DFT results

Q: What does rev-vdW-DF2 give for SiHI2 adsorbed on Si-terminated IrSi(011) (axes b < a < c) (remark: some starts fell apart, so it may be short-lived)?
A: The net Bader charge of the adsorbate is 0.37 e, the ΔΦ upon adsorption (1 adsorbate per 1.57 nm²) is -0.20 eV and the highest harmonic wavenumber of the adsorbate is 1458 cm^-1.

Task: estimate the rev-vdW-DF2 result for NH<sub>3</sub>(ads) on NH-precovered Mo(110) with a NH areal density of 12.5 × 10^14 cm⁻² (lateral cell area: 1.12 nm²).
Answer: net Bader charge of the adsorbate 0.04 e, change in surface work function after adsorption -0.33 eV and highest harmonic wavenumber of the adsorbate 3413 cm^-1

Task: estimate the rev-vdW-DF2 result for Ni(dmap) adsorbed on Si-terminated NiSi2(111) (dmap: 1-dimethylamino-2-propoxide).
Answer: net Bader charge of the adsorbate -0.83 e, ΔΦ upon adsorption (1 adsorbate per 1.15 nm²) -1.18 eV and highest harmonic wavenumber of the adsorbate 3042 cm^-1

Q: What does r2SCAN+rVV10 give for OsCp2 adsorbed on bare Cu(111) (coverage 1.14 per nm², intact)?
A: The net Bader charge of the adsorbate is 0.02 e and the Φ(with adsorbate) − Φ(without adsorbate) is -1.04 eV.

Task: estimate the r2SCAN+rVV10 result for AlMe2(OiPr) adsorbed on Ir(111), with a quarter layer of O in fcc hollows (2×2) (undissociated, 0.98 molecules/nm²) (remark: at best metastable, as a reacted form is lower in r2SCAN+rVV10).
Answer: net Bader charge of the adsorbate 0.27 e and Φ(with adsorbate) − Φ(without adsorbate) -0.45 eV

Task: estimate the r2SCAN+rVV10 result for CH4 adsorbed on fluorinated β-Ga2O3(010), with 2.9 terminal F and 8.7 bridging F per nm² (coverage 0.73 per nm², intact) (remark: the surface is metastable, as it has a lower form).
Answer: net Bader charge of the adsorbate 0.04 e and ΔE<sub>vac</sub> on adsorption -0.21 eV

Q: What does rev-vdW-DF2 give for an adsorbed Ru atom on the Al-terminated RuAl(100) surface precovered with 5.6 CH<sub>3</sub>/nm² (lateral cell area: 1.07 nm²)?
A: The net Bader charge of the adsorbate is -1.07 e, the change in surface work function after adsorption is -0.49 eV and the highest harmonic wavenumber of the adsorbate is 237 cm^-1.

Task: estimate the rev-vdW-DF2 result for atomic Ni adsorbed on Al/Ni-terminated NiAl(110) precovered with 6.4 O per nm² (0.94 nm² cell) (remark: the search may have missed a lower arrangement of the layer).
Answer: net Bader charge of the adsorbate -0.61 e, change in surface work function after adsorption -0.31 eV and highest harmonic wavenumber of the adsorbate 202 cm^-1

Task: estimate the rev-vdW-DF2 result for CH<sub>3</sub>O/Rh(211).
Answer: net Bader charge of the adsorbate -0.40 e, ΔΦ upon adsorption (1 adsorbate per 1.07 nm²) -0.24 eV and highest harmonic wavenumber of the adsorbate 2994 cm^-1

Task: estimate the r2SCAN+rVV10 result for HfBr<sub>4</sub> on dimer-reconstructed diamond(100) (2×1) with a single H on each dimer atom (undissociated, 0.99 molecules/nm²).
Answer: net Bader charge of the adsorbate 0.00 e and ΔE<sub>vac</sub> on adsorption 0.01 eV

Task: estimate the r2SCAN+rVV10 result for BuPO3H2 adsorbed on bare Cu2O(111) (undissociated, 0.81 molecules/nm²).
Answer: net Bader charge of the adsorbate 0.01 e and ΔE<sub>vac</sub> on adsorption -0.57 eV

Q: What does rev-vdW-DF2 give for Zr(cyclo[CCHCHCHCH]) adsorbed on Si-terminated ZrSi2(021) (axes c < a < b)?
A: The net Bader charge of the adsorbate is -0.05 e, the ΔΦ upon adsorption (1 adsorbate per 0.92 nm²) is -0.98 eV and the highest harmonic wavenumber of the adsorbate is 3140 cm^-1.

Task: estimate the r2SCAN+rVV10 result for atomic H adsorbed on amorphous SiO2 with 2.1 OSiMe3 and 2.1 OH per nm² (coverage of 0.69 × 10¹⁴ cm⁻²) (remark: one small patch, and a learned potential made the glass; the surface is metastable, as it has a lower form; at best metastable, as a reacted form is lower in r2SCAN+rVV10).
Answer: net Bader charge of the adsorbate 0.01 e, ΔE<sub>vac</sub> on adsorption 0.00 eV and adsorbate spin magnetic moment from Hirshfeld partitioning (absolute value) 0.84 μ_B

Q: What does r2SCAN+rVV10 give for SiH3(NMe2) adsorbed on chlorinated rutile TiO2(110), with 2.6 terminal Cl and 2.6 bridging Cl per nm² (coverage 0.87 per nm², intact) (remark: at best metastable, as a reacted form is lower in r2SCAN+rVV10)?
A: The net Bader charge of the adsorbate is 0.12 e and the ΔE<sub>vac</sub> on adsorption is -0.74 eV.

Task: estimate the r2SCAN+rVV10 result for SiPh(OMe)3 adsorbed on bare RuO2(110) (undissociated, 0.85 molecules/nm²) (remark: the slab's magnetism is unchecked; the slab's magnetism is probably much exaggerated; at best metastable, as a reacted form is lower in r2SCAN+rVV10).
Answer: net Bader charge of the adsorbate 0.21 e, Φ(with adsorbate) − Φ(without adsorbate) -1.15 eV and adsorbate spin magnetic moment from Hirshfeld partitioning (absolute value) 0.02 μ_B

Q: What does rev-vdW-DF2 give for SiH2N(C(CH3)(NCH3))(CH3) adsorbed on Ru(0001) (remark: some starts fell apart, so it may be short-lived)?
A: The net Bader charge of the adsorbate is -0.19 e, the ΔΦ upon adsorption (1 adsorbate per 1.02 nm²) is -1.27 eV and the highest harmonic wavenumber of the adsorbate is 3039 cm^-1.

Q: What does rev-vdW-DF2 give for CH2C(C)N adsorbed on Al-terminated Al3Ta(110)?
A: The net Bader charge of the adsorbate is -3.27 e, the ΔΦ upon adsorption (1 adsorbate per 1.4 nm²) is 0.15 eV and the highest harmonic wavenumber of the adsorbate is 3150 cm^-1.

Q: What does rev-vdW-DF2 give for TiNCl₃ adsorbed on the N/Ti-terminated TiN(100) surface?
A: The net Bader charge of the adsorbate is -1.33 e, the ΔΦ upon adsorption (1 adsorbate per 1.07 nm²) is 1.51 eV and the highest harmonic wavenumber of the adsorbate is 766 cm^-1.

Task: estimate the r2SCAN+rVV10 result for H<sub>2</sub> on an otherwise clean W(110) surface (undissociated, 0.88 molecules/nm²) (remark: partly dissociated, with a bond stretched by over 18%; at best metastable, as a reacted form is lower in r2SCAN+rVV10).
Answer: net Bader charge of the adsorbate -0.19 e and Φ(with adsorbate) − Φ(without adsorbate) -0.17 eV

Q: What does rev-vdW-DF2 give for SiCl2OCH(CH2N(CH3)2)(CH3) adsorbed on Ni/Si-terminated NiSi(010) (axes b < a < c) (remark: the surface itself rearranges)?
A: The net Bader charge of the adsorbate is -0.70 e, the ΔΦ upon adsorption (1 adsorbate per 1.73 nm²) is -1.10 eV and the highest harmonic wavenumber of the adsorbate is 3051 cm^-1.

Task: estimate the rev-vdW-DF2 result for SiCl<sub>2</sub>I on Si-terminated HfSi(210) (b < c < a setting).
Answer: net Bader charge of the adsorbate -0.79 e, ΔΦ upon adsorption (1 adsorbate per 1.07 nm²) 0.48 eV and highest harmonic wavenumber of the adsorbate 483 cm^-1

Task: estimate the r2SCAN+rVV10 result for SiMe3(NHSiMe3) adsorbed on bare Si(100), with buckled dimers (p(2×2)) (undissociated, 0.85 molecules/nm²) (remark: at best metastable, as a reacted form is lower in r2SCAN+rVV10).
Answer: net Bader charge of the adsorbate -0.07 e and ΔE<sub>vac</sub> on adsorption -1.43 eV

Q: What does r2SCAN+rVV10 give for AlCl₃ on GaN(0001) with 75% of top Ga sites capped by NH₂ and 25% by NH₃ (coverage 0.95 per nm², intact) (remark: the slab has an unscreened polarization field)?
A: The net Bader charge of the adsorbate is -0.01 e and the ΔE<sub>vac</sub> on adsorption is 1.56 eV.

Q: What does r2SCAN+rVV10 give for SiMe3(OMe) adsorbed on bare C54-TiSi2(001) (undissociated, 0.64 molecules/nm²) (remark: the thin slab distorts; the surface is metastable, as it has a lower form; at best metastable, as a reacted form is lower in r2SCAN+rVV10; a bond of the surface opens)?
A: The net Bader charge of the adsorbate is -0.05 e and the Φ(with adsorbate) − Φ(without adsorbate) is -0.67 eV.

Task: estimate the r2SCAN+rVV10 result for clean Si-Co-Si trilayer-terminated CoSi<sub>2</sub>(111) with adsorbed CH<sub>3</sub>F (undissociated, 0.91 molecules/nm²).
Answer: net Bader charge of the adsorbate -0.02 e and Φ(with adsorbate) − Φ(without adsorbate) -0.32 eV

Task: estimate the r2SCAN+rVV10 result for AlMe2Cl adsorbed on GaAs(110), with one OH on each top Ga and one H on each top As (coverage 0.74 per nm², intact) (remark: the surface is metastable, as it has a lower form; at best metastable, as a reacted form is lower in r2SCAN+rVV10).
Answer: net Bader charge of the adsorbate 0.02 e and ΔE<sub>vac</sub> on adsorption 0.50 eV

Task: estimate the r2SCAN+rVV10 result for AlMe3 adsorbed on fluorinated wurtzite ZnO(10-10), with 11.9 F per nm² (coverage 0.75 per nm², intact) (remark: the surface is metastable, as it has a lower form; a bond of the surface opens).
Answer: net Bader charge of the adsorbate 0.38 e and ΔE<sub>vac</sub> on adsorption -0.77 eV

Task: estimate the rev-vdW-DF2 result for CH3CH adsorbed on Al/Co-terminated CoAl(110).
Answer: net Bader charge of the adsorbate -0.64 e, ΔΦ upon adsorption (1 adsorbate per 0.91 nm²) -0.58 eV and highest harmonic wavenumber of the adsorbate 3036 cm^-1

Task: estimate the rev-vdW-DF2 result for SiIOH adsorbed on CsCl-type RuSi(110) with Ru/Si termination.
Answer: net Bader charge of the adsorbate 0.18 e, ΔΦ upon adsorption (1 adsorbate per 0.97 nm²) -0.14 eV and highest harmonic wavenumber of the adsorbate 3695 cm^-1

Task: estimate the r2SCAN+rVV10 result for aniline adsorbed on bare α-Al2O3(0001) (undissociated, 0.73 molecules/nm²).
Answer: net Bader charge of the adsorbate 0.04 e and ΔE<sub>vac</sub> on adsorption -0.88 eV

Task: estimate the rev-vdW-DF2 result for Ti(CH2) adsorbed on Al-terminated Al3Ti(110) (remark: the program warned about an electronic state).
Answer: net Bader charge of the adsorbate -0.71 e, ΔΦ upon adsorption (1 adsorbate per 1.4 nm²) -0.21 eV and highest harmonic wavenumber of the adsorbate 3001 cm^-1

Q: What does r2SCAN+rVV10 give for AlMe2(OiPr) adsorbed on fluorinated monoclinic HfO2(001), with 7.6 bridging F per nm² (coverage 0.95 per nm², intact) (remark: one of several forms of this termination; the surface is metastable, as it has a lower form)?
A: The net Bader charge of the adsorbate is 0.16 e and the ΔE<sub>vac</sub> on adsorption is -0.09 eV.